{"formula": "Cu3GaTi2", "sg": "R-3m", "xc": "HSE06", "magnetic moment per atom [μ_B/atom]": 0.54}
{"formula": "EuPdGe3", "sg": "I4mm", "xc": "N12", "magnetic moment per atom [μ_B/atom]": 1.36}
{"formula": "Y2Mn2FeCoGe4", "sg": "C222", "xc": "optB88-vdW", "magnetic moment per atom [μ_B/atom]": 0.63}
{"formula": "MnNi5", "sg": "Cmmm", "case": "lattice fixed to that of TaNi5", "xc": "HISS", "magnetic moment per atom [μ_B/atom]": 1.32}